First-principles data

ordered Cs0.5Li1.5S (P-3m1) by WC → frequency of the lowest Γ-point optical mode (negative values denote imaginary frequencies) -89.54 cm-1